DFT results

MACE-MPA-0 (machine-learned potential) predicts that Ba₂ZrTiO₆ (space group P4mm) has an E − E(P4/mmm) of 0.00 meV/atom.